At the PBE level, HfSiO4 [P-3m1] (on the lattice of GeSiO4) (remark: doubtful) shows a mean distance d_avg of the 4 nearest atoms from the Hf site of 1.806 Å.